| formula | symmetry | system | method | remark | result |
|---|---|---|---|---|---|
| F on O's site in amorphous In-Ga-Zn oxide (In:Ga:Zn = 10:1:1) | - | - | HSE06 | a learned potential made the glass; not checked against measurements; the sites that gave a value needn't be typical; some of the neutral vacancies are shallow in r2SCAN, and may ionise in a larger cell | standard deviation over sites of the Fermi level, counted upwards from the conduction band minimum, at which the ion takes two electrons and parts into a neutral O vacancy and a distant ion (charge +1) 0.29 eV |
| CHf | Fm-3m | point defect Al$_{\mathrm{C}}$, rich limits set by the pure elements or spontaneous vacancies, ignoring other compounds | optB86b-vdW on r2SCAN geometries | not checked against measurements | Al impurity formation energy in the Hf-rich limit, referenced to bulk Al 3.48 eV; Al impurity formation energy in the C-rich limit, referenced to bulk Al 4.90 eV |
| amorphous In-Ga-O with In:Ga = 1:1 | - | O atom (bonded to 1 In and 2 Ga; 1.54 Å from the defect) at interstitial H (charge -1; as a hydroxyl; nearest metals Ga at 2.5 Å, In at 2.5 Å, In at 2.7 Å, In at 2.7 Å and In at 2.8 Å) | r2SCAN | such values missed their lab check; a learned potential made the glass; it may ionize in a larger cell; metals trap two of the electrons, and in HSE06 such forms are almost never as stable as charge +1; includes a lasting rearrangement of the glass; the sign means little, as η is near 1 | nuclear quadrupole coupling constant C_Q of ¹⁷O -3.33 MHz; asymmetry η$_Q$ of the quadrupole coupling tensor 0.94 |
| an O vacancy with added 2 H near the interface of orthorhombic HfO2(100) on amorphous SiO2 | - | 0.3 Å into the orthorhombic HfO2 from interface 1 | HSE06 | one site in one model; the passivant doesn't stay bonded at the defect; its depth differs with its charge | net magnetic moment (spin only) in charge state +4 0.00 μ_B |
| free-standing (101) slab of tetragonal (P42/nmc) ZrO$_2$ with 6 cation layers | - | indexed on a 3.6 × 3.6 × 5.2 Å cell, bare, doped with 1 Zn for Zr and 1 O vacancy per 45 Å² cell, dopants in the second cation layer | r2SCAN+rVV10 | not checked against measurements | mean change on doping in the bond vectors of cation layer 1, counted from the face near the dopants 0.52 angstrom; mean change on doping in the bond vectors of cation layer 2, counted from the face near the dopants 0.33 angstrom; mean change on doping in the bond vectors of cation layer 3, counted from the face near the dopants 0.10 angstrom; mean change on doping in the bond vectors of cation layer 4, counted from the face near the dopants 0.02 angstrom; mean change on doping in the bond vectors of cation layer 5, counted from the face near the dopants 0.01 angstrom; mean change on doping in the bond vectors of cation layer 6, counted from the face near the dopants 0.01 angstrom |
| partially F-substituted Ge(100)-(2×1):Cl (one Cl per dimer atom, 4.7 Cl nm⁻² exchanged for F) | - | 1.28 nm² cell | r2SCAN+rVV10 | - | no. of broken back bonds (whole cell) 0 |
| the reaction Si3H8* → SiH3SiH2SiH2* + H* on Ni-terminated δ-Ni2Si(100) (axes b < a < c) precovered with 5.7 Cl per nm² | - | 1.05 nm² cell | r2SCAN+rVV10//rev-vdW-DF2 | not checked against measurements; an adsorbed state may be short-lived; it may split as it lands; an adsorbate has partly split | surface reaction energy ΔE, each adsorbate in its own cell -0.62 eV |
| reaction Ru(PhEt)(chd)(g) + 37/2 O2(g) → Ru(s) + 14 CO2(g) + 9 H2O(g) | - | PhEt: ethylbenzene, chd: 1,3-cyclohexadiene | RPBE//rev-vdW-DF2 | this method missed its lab check, putting depositions too far uphill | reaction energy (electronic) -75.95 eV; reaction free energy at 200 °C with each gas at 1 bar -77.67 eV; reaction free energy at 300 °C with each gas at 1 bar -78.12 eV; reaction free energy at 400 °C with each gas at 1 bar -78.58 eV |
| B3 (zinc blende) AlN substitutionally doped with 4.17 cation% Si and 4.17 anion% C | - | stress-free, one quasi-random Al46Si2C2N46 cell | PBEsol | not checked against measurements | a-axis lattice parameter 4.377 angstrom |
| Ni$_3$Si | Pm-3m | Br bound to the Ni vacancy | PBEsol on rescaled r2SCAN geometries | not checked against measurements; the small cell strains the interstitial, raising its energy | log10 of the vacancy concentration per host atom required to trap 50% of the Br at 100 °C -63.1; log10 of the vacancy concentration per host atom required to trap 50% of the Br at 400 °C -34.9; log10 of the vacancy concentration per host atom required to trap 50% of the Br at 800 °C -21.8 |
| amorphous InGaZnO4 | - | Ga atom (with a share of the trapped electrons; neighbours O at 1.91, 1.98 and 1.98 Å; nearest metal Ga at 2.54 Å; 1.79 Å from the defect) at an O vacancy holding one H (charge -1; as H on metal; the missing O was bonded to 1 In and 2 Ga; nearest metals Ga at 1.7 Å, Ga at 1.8 Å, In at 2.4 Å, Zn at 2.8 Å and Zn at 3.2 Å) | LAK ΔSCF on r2SCAN geometries | not checked against measurements; a learned potential made the glass; metals trap two of the electrons, and in HSE06 such forms are almost never as stable as charge +1; without the cell's charged background, about 0.2 eV higher per unit of positive charge | gallium 2p core-level binding energy minus its mean value in the film without defects -0.31 eV |
| Si$_2$H$_6$* on F-precovered Rh(111), 9.9 F nm⁻² | - | 1.01 nm² cell | rev-vdW-DF2 | it may split as it lands | net charge of the adsorbed species by Bader analysis 0.94 e; adsorption-induced work function change -1.12 eV; highest-frequency harmonic mode of the adsorbate 2226 cm-1 |
| gas-phase reaction BH(CH$_3$)$_2$ + H$_2$ → BH$_2$CH$_3$ + CH$_4$ | - | - | ωB97X-D3(BJ) | - | B-H bond length in the first product (bond formed by the reaction) 1.20 angstrom; MBO(B–H) for the new bond in the first product 0.98; first product's Hirshfeld charge on boron 0.18 e; newly formed H–C bond distance in product 2 1.10 angstrom; MBO(H–C) for the new bond in the second product 1.00 |
| gaseous SnMe(OMe) | - | name: methoxo(methyl)tin | binary-encounter-Bethe (BEB) theory on G0W0 levels//ωB97X-D3(BJ) | not checked against measurements | k$_{ion}$ (Maxwellian electrons, k$_{BT}$ = 2 eV) 5.7e-16 m³/s; k$_{ion}$ (Maxwellian electrons, k$_{BT}$ = 3 eV) 3.8e-15 m³/s; k$_{ion}$ (Maxwellian electrons, k$_{BT}$ = 5 eV) 2.1e-14 m³/s; k$_{ion}$ (Maxwellian electrons, k$_{BT}$ = 10 eV) 9.8e-14 m³/s |
| m-HfO$_2$ | - | S$_{\mathrm{O}}$–S$_{\mathrm{O}}$, charge +1, spin 1/2, on the O site with 3 Hf at a mean 2.08 Å and the O site with 3 Hf at a mean 2.08 Å, about C1 symmetry, nucleus: O with 4 Hf at 2.14 to 2.26 Å, 2.97 Å from the atom with the most spin | r2SCAN on HSE06 geometries | this charge is never the stable one | atomic spin population (Voronoi partitioning) 0.019 electrons |
| the aqueous cleavage of the Si-N bond of SiF3-NHSiH3 (a cluster model of silicon nitride) by HF | - | no further explicit waters, etchant at 1 mol/L, associative path | DLPNO-CCSD(T)/CBS//B3LYP-D4 plus ωB97M-V/SMD solvation | this method missed its lab check; no saddle was found, so a constrained structure stands in for it | ΔG of TS2 vs. separated reactants (Si–N cleavage, 25 °C) -15.2 kJ mol⁻¹ |
| the aqueous cleavage of the Si-O bond of SiF3-OGa(OH)2(H2O) (a cluster model of a silicate of Ga) by water (helped by H3PO4) | - | 3 further explicit waters, etchant at 1 mol/L, associative path | r2SCAN-D4/SMD//B3LYP-D4 | this method missed its lab check; the vibrations don't confirm a saddle; the metal has fewer neighbors than in many solids, so may react far more easily than its film; the metal may hold too few waters; forms with a further bridge, which can be much lower, were left out | Gibbs free energy barrier at 25 °C (largest rise from the reactants or any preceding minimum, including off-path minima) 35.7 kJ mol⁻¹; base-10 logarithm of the per-bond Eyring rate in s⁻¹ at 25 °C and an etchant concentration of 1 mol L⁻¹ 6.5 |
| Si(110):H (1 H per top Si) + 4.8 HF/nm² | - | recoil ejection of SiF3 from the surface, kick along the outward normal to the group SiF3 as a whole, which has 1 Si-Si bond to the surface and whose Si lies 1.43 Å below the highest atom, 1.25 nm² cell at 0 K | HSE06 on r2SCAN geometries | the same calculation in r2SCAN missed its lab check on differences between elements' cohesive energies | unrelaxed removal energy of neutral SiF$_3$ (all atoms fixed) 3.10 eV |
| interstitial Cl near the interface of HfO2/SiO2 on Si(001) (model 2) | - | 1.7 Å into the amorphous SiO2 from interface 4, the lower (001) face of Si against SiO2, bonded to 1 Si at charge +1, bonded to 1 Hf + 1 Si at charge -1 | r2SCAN | one site in one model; its rebonding leaves an atom further out short of a bond; its depth differs with its charge; the same calculation in HSE06 missed its lab check | trap energy E$_T$ − E$_V$ for the 0/-1 transition, referenced to the Si valence band 0.43 eV |
| single interstitial Nb atom in a-TiN | - | relaxed from the largest voids, mean over sites | RPBE on r2SCAN geometries | not checked against measurements; a learned potential made the glass; the glass settled further at some sites | dissolution energy relative to bulk Nb 0.54 eV |
| hydroxylated α-Al$_2$O$_3$(0001) slab bearing 15.3 bridging OH per square nanometer of surface | - | band of the O-H stretch of hydrogen-bonded OH bonded to two Al (one mode per cell) at the reacting site after the step O-H* + RuCp2 → O-Ru(C5H5)* + CpH, 1.4 nm² cell | rev-vdW-DF2 | such values missed their lab check in r2SCAN+rVV10; the product may have lower forms | harmonic normal-mode frequency 3602 cm-1 |
| amorphous In-Ga-O with In:Ga = 1:5 | - | O atom (bonded to 3 Ga; 3.67 Å from the defect) at an O vacancy (charge +2; the missing O was bonded to 3 Ga; nearest metals Ga at 2.0 Å, Ga at 2.0 Å, Ga at 2.3 Å, Ga at 2.8 Å and Ga at 3.0 Å) | r2SCAN | not checked against measurements; a learned potential made the glass; without the cell's charged background, about 0.2 eV higher per unit of positive charge; with the core hole its sign may differ | initial-state O 1s core-level binding energy shift relative to the O average in the defect-free film -0.32 eV; initial-state ΔBE(O 1s) vs. the same atom without the defect 0.23 eV |
| the reaction SiH3CH3* → CH3* + SiH3* on Si-terminated NbSi2(10-12) precovered with 5.2 I per nm² | - | 1.53 nm² cell | optB88-vdW//rev-vdW-DF2 | the same calculation in rev-vdW-DF2 missed its lab check on clean surfaces' barriers; the surface itself rearranges; the layer rearranges into a higher form than its reference, and a lower one may exist; a lower path, on which other bonds change too, may exist; the clean surface was searched harder than the layer; it binds differently on the clean surface | coverage-induced shift of the transition-state energy from its clean-surface value, both relative to the gas phase 1.07 eV |
| amorphous In-Zn oxide (In:Zn = 1:5) | - | Zn atom (bonded to 4 O; 3.59 Å from the defect) (the higher in shift of 2 such) at an O vacancy holding one H (charge +1; as H on metal; the missing O was bonded to 2 In and 2 Zn; nearest metals Zn at 2.0 Å, Zn at 2.0 Å, In at 2.2 Å, In at 2.9 Å and Zn at 3.2 Å) | r2SCAN | not checked against measurements; a learned potential made the glass; without the cell's charged background, about 0.2 eV higher per unit of positive charge; with the core hole its sign may differ | initial-state Zn 1s core-level binding energy shift relative to the Zn average in the defect-free film 0.23 eV; initial-state ΔBE(Zn 1s) vs. the same atom without the defect 0.04 eV |
| rutile O$_2$Sn | P4$_2$/mnm | Ga$_{\mathrm{Sn}}$–In$_{\mathrm{Sn}}$, charge -1, spin 1/2, about Cs symmetry | HSE06 | - | combined contribution of all gallium atoms to the net spin magnetisation -0.01 electrons; combined contribution of all indium atoms to the net spin magnetisation 0.00 electrons; combined contribution of all oxygen atoms to the net spin magnetisation 1.02 electrons; combined contribution of all tin atoms to the net spin magnetisation -0.01 electrons |
| bare Ta(110) | - | reacted H2O2 (split into 2 × OH (on Ta)), coverage 0.81 per nm² | r2SCAN on r2SCAN+rVV10 geometries | other products may be lower | WF after adsorption 4.14 eV |
| A-La$_2$O$_3$ | - | point defect N$_{\mathrm{O}}$, net spin 1 μB at charge +4 and 2 μB at charge +3, in a metastable form at charge +4 | HISS | may be a broken-symmetry spin state; one charge is never the lowest (negative U); such values missed their lab check | vertical emission energy for radiative electron capture at charge state +4 4.02 eV |
| amorphous AlOF | - | ligand transfer F* + AlCl2(CH3) → Cl* + AlFCl(CH3), which hands Cl to a top Al atom (originally bonded to 4 F and 2 O), 1.39 nm² cell | HSE06-D3(BJ)//r2SCAN+rVV10 | not checked against measurements; one site of one small amorphous model; the starting site has a lower form | adsorption energy E$_{ads}$ prior to reaction, with negative values for exothermic adsorption -1.71 eV; ΔE (separated reactants → separated products) 0.03 eV; reaction energy before product desorption, relative to the separated reactants -1.51 eV; desorption energy (E$_{des}$) of the gas-phase product 1.53 eV |
| C | Fd-3m | point defect C$_{\mathrm{i}}$, charge -1, D2 but nearly D2d symmetry, local vibrational mode: the highest of 2, mainly a stretch of C-C | r2SCAN | - | mode frequency (harmonic) 1926 cm-1; harmonic vibrational wavenumber after ¹²C → ¹³C isotopic substitution of the defect's C 1887 cm-1; harmonic frequency with one ¹²C atom 1.29 Å from the defect's C replaced by ¹³C 1892 cm-1 |
| Al8SbAs7 | F-43m | Bi on Al's site, an ordered alloy, on the 16e site with 4 As neighbours at a mean 2.48 Å | DD-RSH-CAM | - | lowest stable charge state 0.00 e |
| a 2-atom Re cluster on monolayer 1T-PtSe2 | - | lowest heaped or upright form | r2SCAN+rVV10 | - | shortest Re-Re bond length in the cluster 2.17 angstrom; nearest-neighbor distance to a surface Se atom 2.45 angstrom; net atomic charge summed over the cluster, Bader method 0.51 e; sum of the Hirshfeld spin moments of the cluster atoms 2.1 μ_B; cluster adhesion energy referenced to the unrelaxed gas-phase cluster in its supported shape (positive means bound) 3.51 eV |
| bulk InP (F-43m) in which 3.12% of the indium sites are occupied by gallium (impurity density 6.1×10²⁰ cm⁻³) | - | periodic array of neutral dopants, at the undoped r2SCAN+rVV10 lattice, no spin-orbit coupling | r2SCAN | not checked against measurements | CB velocity ratio (doped/undoped, corrected for zone folding, at the E$_F$ expected for 1 e⁻ per dopant) 1; retained spectral weight (unfolded conduction band, at the level for 1 electron/dopant) 99 %; fraction of conduction-band weight on gallium at the level one electron per dopant would fill to 1.9 %; site-projected conduction-band weight (replaced atom, before doping, at the level reached with one electron per dopant) 1.9 % |